PBEsol on HSE06 geometries run on rutile stannic oxide (P4_2/mnm, tetragonal), technetium dopant on a tin site, charge 0, spin 3/2, about D2h symmetry, nucleus: Sn with 6 O at 2.06 to 2.07 Å, 3.19 Å from the atom with the most spin, mean of 2 alike (remark: the isotropic part lacks core polarization) finished: ¹¹⁹Sn isotropic hyperfine parameter = -259 MHz, ¹¹⁹Sn dipolar hyperfine coupling T (A∥ = a_iso + 2T) = -4.35 MHz